Computed values

Within DFT (PBE), Mg2STe in P3m1 (-2% biaxial strain in the (11-20) plane) is found to have a strain energy of 4.236 meV/atom and an avg. in-plane stress (+ = tension) of -1.118 GPa.
ordered Zn₀.₅Hg₀.₅Se₀.₇₅Te₀.₂₅ in Pm, monoclinic (-1.2% uniaxial strain along [100]) was studied in DFT (PBEsol), where its strain energy equals 0.918 meV/atom and its longitudinal stress in uniaxial tension (+) or compression (−) equals -0.911 GPa.
ordered TiW₀.₅Mo₀.₅Si₂ in Pm, monoclinic (+3% biaxial strain in the (001) plane) was studied in PET-MAD-S 1.6 (machine-learned potential) (remark: doubtful: it relaxed to a cell whose proportions differ from the given one's by over 8%), where its strain energy equals 23.87 meV/atom and its avg. in-plane stress (+ = tension) equals 8.142 GPa.
Li₃NbS₄ in P4̄3m, cubic (+2.25% biaxial strain in the (001) plane, other dimensions held) was studied in PET-OMat-S (machine-learned potential), where its strain energy equals 2.673 meV/atom and its avg. in-plane stress (+ = tension) equals 0.636 GPa.
delafossite CuAlO2 in R-3m (+1.6% biaxial strain in the (0001) plane) was studied in DFT (PBEsol), where its strain energy equals 4.965 meV/atom and its avg. in-plane stress (+ = tension) equals 5.181 GPa.
Within MACE-MPA-0+D3(BJ) (machine-learned potential), GaVC2 in P3m1 (-2.25% uniaxial strain along [0001], other dimensions held) is found to have a strain energy of 4.558 meV/atom and a longitudinal stress in uniaxial tension (+) or compression (−) of -5.595 GPa.
FeAsS in P2₁/c, monoclinic (-1.5% biaxial strain in the (100) plane) was studied in PET-OMat-S (machine-learned potential), where its strain energy equals 8.047 meV/atom and its avg. in-plane stress (+ = tension) equals -6.142 GPa.
Within PET-MAD-S 1.6 (machine-learned potential), MgCd₂S₃ in P6₃mc, hexagonal (-1% biaxial strain in the (10-10) plane) is found to have a strain energy of 1.097 meV/atom and an avg. in-plane stress (+ = tension) of -0.739 GPa.
HfTaC₂ in P4̄m2, tetragonal (+2% biaxial strain in the (100) plane, other dimensions held) was studied in PET-OMat-S (machine-learned potential), where its strain energy equals 15.13 meV/atom and its avg. in-plane stress (+ = tension) equals 7.807 GPa.
Within rigid-ion Morse (force field), ordered Ba₀.₅Sr₀.₅ZrO₃ in Amm2, orthorhombic (+1% biaxial strain in the (001) plane) (remark: doubtful) is found to have a strain energy of 2.993 meV/atom and an avg. in-plane stress (+ = tension) of 3.236 GPa.
Within EAM (force field), PtFeCo₃Ni₃ in P4mm, tetragonal (-1% biaxial strain in the (001) plane) is found to have a strain energy of 0.949 meV/atom and an avg. in-plane stress (+ = tension) of -1.395 GPa.
Within PBE+D3(BJ), CuInP2Se6 in P-31c (-0.75% biaxial strain in the (0001) plane) is found to have a strain energy of 1.009 meV/atom and an avg. in-plane stress (+ = tension) of -0.916 GPa.
NaNbO₃ in R3m, rhombohedral (-0.75% biaxial strain in the (0001) plane) was studied in DFT (PBE), where its strain energy equals 1.191 meV/atom and its avg. in-plane stress (+ = tension) equals -1.942 GPa.
ordered Zr₀.₂₅Ti₀.₇₅Si₀.₇₅Ge₀.₂₅ in Pm, monoclinic (-1.2% biaxial strain in the (001) plane) was studied in MACE-MPA-0 (machine-learned potential), where its strain energy equals 3.438 meV/atom and its avg. in-plane stress (+ = tension) equals -2.895 GPa.
InGa6AlN8 in Pm (+1% biaxial strain in the (010) plane, other dimensions held) was studied in DFT (r2SCAN), where its strain energy equals 3.282 meV/atom and its avg. in-plane stress (+ = tension) equals 4.396 GPa.
AuSn₄ in Ccce, orthorhombic (+2.4% uniaxial strain along [001]) was studied in PET-OMAD-S (machine-learned potential), where its strain energy equals 2.310 meV/atom and its longitudinal stress in uniaxial tension (+) or compression (−) equals 1.248 GPa.
Within SevenNet-l3i5 (machine-learned potential), an atomically thin sheet of CuFeCl₄ (+0.5% biaxial strain in its plane) is found to have a strain energy of 0.222 meV/atom and an average in-plane stress (tensile positive) of 0.189 N/m.
Within PET-OMat-S (machine-learned potential), ordered Mg₀.₅Zn₀.₅O in R3m, rhombohedral (+2.4% biaxial strain in the (0001) plane) is found to have a strain energy of 10.46 meV/atom and an avg. in-plane stress (+ = tension) of 5.507 GPa.
Within PET-OMat-S+D3(BJ) (machine-learned potential), In₅Sb₄Bi in R3m, rhombohedral (+2.4% biaxial strain in the (0001) plane, other dimensions held) is found to have a strain energy of 12.12 meV/atom and an avg. in-plane stress (+ = tension) of 2.051 GPa.
Zn₃SSe₂ in Cmc2₁, orthorhombic (-3% biaxial strain in the (100) plane) was studied in MACE-MPA-0 (machine-learned potential), where its strain energy equals 13.80 meV/atom and its avg. in-plane stress (+ = tension) equals -3.198 GPa.
Within DFT (PBEsol), GeSn₂N₄ in P2₁/m, monoclinic (+3% uniaxial strain along [001], other dimensions held) is found to have a strain energy of 7.891 meV/atom and a longitudinal stress in uniaxial tension (+) or compression (−) of 5.762 GPa.
GeBiSb₃Te₇ in P3m1, trigonal (+1.5% biaxial strain in the (0001) plane) was studied in rev-vdW-DF2, where its strain energy equals 2.962 meV/atom and its avg. in-plane stress (+ = tension) equals 0.983 GPa.
Cd3Hg3Zn2Se8 in Cmm2 (+2.4% biaxial strain in the (001) plane) was studied in DFT (r2SCAN), where its strain energy equals 4.492 meV/atom and its avg. in-plane stress (+ = tension) equals 1.076 GPa.
ordered Ba₀.₅Ca₀.₅SnO₃ in P4/mmm, tetragonal (-2.4% biaxial strain in the (001) plane) was studied in rigid-ion Morse (force field), where its strain energy equals 17.04 meV/atom and its avg. in-plane stress (+ = tension) equals -8.896 GPa.